| formula | space group | case | theory | remark | conduction-band effective mass [m_0] | experiment |
|---|---|---|---|---|---|---|
| PNBrCl | Cm | 2 + 2 superlattice | GLLB-SC | - | 2.50 | - |
| Zn2SeS | P-4m2 | 1 + 1 superlattice | DFT (LDA) | - | 0.11 | - |
| ordered Mg₀.₅Cd₀.₅Se | I4̄2d | - | DFT-r2SCAN | - | 0.18 | - |
| CsGeI3 | R3m | - | optB86b-vdW | doubtful: the k-mesh, or the interpolation on it, may be too coarse | 0.24 | - |
| Al1 Ba2 Ga1 H2 Sn2 | P3m1 | superlattice with 1/1 periodicity | DFT-HSE06 | doubtful | 0.30 | - |
| Se2 Sn1 | I4̄2d | - | mBJ | - | 0.44 | Se2 Sn1 (P-3m1): electron mass 0.4 m_e (single crystal, effective mass, n-type, uncertainty 0.2) |
| Br1 Cl1 Cu2 I2 Na2 | P3m1 | superlattice with 2/2 periodicity | DFT-HSE06 | - | 0.31 | - |
| Cd1 Mg1 Se4 Zn2 | Pmm2 | - | GLLB-SC | - | 0.14 | - |